First-principles data

formula  case  functional  remark  minimum recoil kinetic energy needed to escape the surface [eV]  ratio of threshold recoil energy to frozen-atom removal energy
initially bare Mo(100), then modified (added F: 7.6 per nm²)  recoil ejection of MoF from the surface, kick along the outward normal to the group MoF as a whole with ligands that it shared with its neighbours, which has 8 Mo-Mo and 1 F-Mo bonds to the surface and whose Mo lies 1.60 Å below the highest atom, 0.79 nm² cell at 0 K  r²SCAN molecular dynamics  this method missed its lab check on differences between elements' cohesive energies; the threshold for a recoil of one of its atoms alone could be quite different  7.41  1.06
initially clean asymmetric-dimer Si(100)-p(2×2) with H added to a coverage of 6.8 × 10¹⁴ atoms/cm²  recoil ejection of SiH from the surface, kick along the outward normal to the group SiH as a whole, which has 3 Si-Si bonds to the surface and whose Si lies 1.40 Å below the highest atom, 1.18 nm² cell at 0 K  r²SCAN molecular dynamics  this method missed its lab check on differences between elements' cohesive energies  9.38  1.32
a-HfO2 with F (reconstructed)  recoil ejection of O from the surface, kick along the outward normal to the O atom, which has 2 O-Hf bonds to the surface and lies 2.49 Å below the highest atom, 1.19 nm² cell at 0 K  r²SCAN molecular dynamics  not checked against measurements; a learned potential made the glass  12.6  1.25
bare amorphous InGaZnO4  recoil ejection of Zn from the surface, kick along the outward normal to the Zn atom, which has 3 Zn-O bonds to the surface and lies 1.55 Å below the highest atom, 1.16 nm² cell at 0 K  r²SCAN molecular dynamics  not checked against measurements; a learned potential made the glass  11.3  1.62